Computed values

Crystal & System & Functional & Remark & Result \\
\hline
chlorinated m-HfO2(-111), Cl areal density 9.2 × 10¹⁴ cm⁻² & reaction Hf(N2H4)2* + 4 Cl* → Hf vacancy + HfCl4(N2H4)2(g) at a top Hf atom (originally bonded to 4 O and 3 Cl), 1.31 nm² surface cell & RPBE//r2SCAN+rVV10 & not checked against measurements; includes the strain of a crowded layer; may include a rearrangement of the surface & etch product desorption energy -0.18 eV \\
InGaZnO4 (amorphous, low density, 5.53 g/cm³) & Ga atom (bonded to 4 O; 3.82 Å from the defect) at an O vacancy (charge 0; the missing O was bonded to 1 In and 2 Ga; nearest metals Ga at 1.6 Å, In at 1.7 Å, Ga at 2.5 Å, Zn at 3.0 Å and Ga at 3.5 Å) & r²SCAN & not checked against measurements; a learned potential made the glass; with the core hole its sign may differ & Ga 1s BE shift (initial state only) vs. mean Ga BE of the defect-free film 0.21 eV; Ga 1s BE shift (initial state only, same atom, defective minus pristine) -0.05 eV \\
SiF3CH3 adsorbed on the silicon-terminated (021) face of the C49 polymorph of TiSi2 (a axis shortest, b axis longest) & - & detailed balance with unit sticking on optB88-vdW//rev-vdW-DF2 & the same calculation in rev-vdW-DF2 missed its lab check on binding energies & desorption rate constant at 200 °C, log10(k/s⁻¹) 12.1; desorption rate constant at 300 °C, log10(k/s⁻¹) 12.6; desorption rate constant at 400 °C, log10(k/s⁻¹) 12.9 \\
IrO3⁻(g) → IrO2⁻(g) + O(g) & - & ωB97M-V//ωB97X-D3(BJ) & not checked against measurements & E_diss at 0 K 3.92 eV \\
V_O defect in amorphous In-Ga-Zn oxide, In/Ga/Zn = 2/1/2 & N = 161 atoms, sample 5 & HISS & a learned potential made the glass; not checked against measurements; corrected for the glass's own relaxation & percolation threshold energy for long-range hopping above the most stable site, charge state +2 1.76 eV \\
surface reaction CH2C_ads → CHC_ads + H_ads on single-crystal Rh(211) & - & r2SCAN+rVV10//rev-vdW-DF2 & not checked against measurements; the slab's lower magnetic state isn't used & reaction energy at infinite separation of the adsorbed species -0.59 eV \\
α-quartz silica & P on the Si site (P_Si), spin-polarized, total moment 1 μB at charge state 0 and 0 μB at charge state -1, not the lowest-energy structure but a metastable one at charge state -1 & HISS & one charge is never the lowest (negative U); this method missed its lab check & (0/1-) CTL above the VBM 6.50 eV; (0/1-) CTL below the CBM 2.47 eV \\
bare Ru(0001) & HfCl4 adsorbed on a full inhibitor layer of 1-hexyne (bound by BuCCH → C6H9* + ½ H2; 6.3 per nm²), 1.57 nm² cell & r2SCAN+rVV10 & not checked against measurements & energy change on adsorption of the intact molecule (negative if bound) -0.34 eV \\
[La(H3SiO4)(H2O)7]²⁺(aq) & square antiprismatic, singlet, ligand bound by 1 O, protonated at O ×3; ligand, in any protonation state: silicate & ωB97M-V/SMD//B3LYP-D4 with no outer waters & - & E(HOMO) -10.718 eV; lowest unoccupied molecular orbital (LUMO) energy (state may be diffuse) 0.246 eV; solvation free energy (continuum model) -955.4 kJ mol⁻¹; dipole moment (origin at the center of mass) 18.35 D \\
the gas-phase dissociative ionization e⁻ + BCl(PH3) → B(PH3)⁺ + Cl + 2 e⁻ & - & B2GP-PLYP-D3(BJ)//ωB97X-D3(BJ) & not checked against measurements; a ground state's spin is unsure; the neutral has a lower form & thermochemical threshold at 0 K 11.56 eV \\
the gas-phase dissociative electron attachment e⁻ + AlCl3(OH2) → AlCl2(OH2)⁻ (as loosely held pieces) + Cl & - & ωB97M-V//ωB97X-D3(BJ) & not checked against measurements & thermochemical threshold at 0 K 3.26 eV \\
gaseous Mg(acac)2(OH2) & acac: acetylacetonato & PBE0-D3(BJ) & - & permanent dipole moment 2.08 D; HOMO eigenvalue -6.28 eV; calculated E_gap (HOMO-LUMO) 5.38 eV; E_ZPE 659.2 kJ mol⁻¹; molar entropy under standard conditions of pressure, 298 K 619 J/(mol K); ω of the strongest IR band (harmonic) 1661 cm-1 \\
the 180° domain wall on (110) in tetragonal KNbO3 & at -1% biaxial strain across the polar axis & HSE06 on r2SCAN+rVV10 geometries & not checked against measurements; the path didn't fully converge; may not be converged with the cell's length & barrier to domain-wall propagation by one step, whole wall moving together 85.6 mJ/m² \\
gas-phase dissociative ionization e⁻ + Ru(CO)4(PMe3) → Ru(CO)3(PMe3) + CO⁺ + 2 e⁻ & - & PBE0-D3(BJ)//ωB97X-D3(BJ) & not checked against measurements & thermochemical threshold at 0 K 15.58 eV \\
alpha-gallium oxide & As on the O site (As_O) & r2SCAN with HSE06 band edges & this method missed its lab check on levels & ZPL energy for hole capture by the -1 charge state 3.34 eV; structural relaxation energy after a defect of charge -1 captures a hole 0.89 eV; mean energy of the phonons coupled to hole capture by a centre of charge -1 62 meV; Huang–Rhys factor S (lower bound, hole capture, q = -1) 14.4; classical activation barrier to radiationless hole capture at a centre of charge -1 1.67 eV; photoluminescence linewidth at room temperature for recombination of a valence-band hole with the defect in charge state -1 0.61 eV \\
Ca + W system (two neutral atoms in free space) & lowest state found, head-on (180° c.m. scattering), c.m. energies & scalar-relativistic r2SCAN & not checked against measurements; lacks spin-orbit coupling, which matters here & closest-approach distance at 1 eV 2.053 Å; closest-approach distance at 3 eV 1.834 Å; closest-approach distance at 10 eV 1.580 Å; closest-approach distance at 30 eV 1.349 Å; closest-approach distance at 100 eV 1.074 Å \\